monoclinic ZrO2 (P21/c), interstitial O next to interstitial O, charge +1, spin 1/2, about C1 symmetry, nucleus: Zr with 8 O at 2.05 to 2.83 Å, 2.83 Å from the atom with the most spin by r2SCAN on HSE06 geometries (remark: the isotropic part lacks core polarization; in a test radical the isotropic part was over 25% off the all-electron value) => Zr-91 spin-dipolar hyperfine constant A$_{dip}$ (A∥ = A$_{iso}$ + 2A_dip) -2.66 MHz